Simulation summary

Formula  Symmetry  Theory  Computed band gap [eV]
pyrochlore Y2Ti2O7  -  r2SCAN  3.3
1T-HfTe2  P-3m1  revPBE+D3  0.0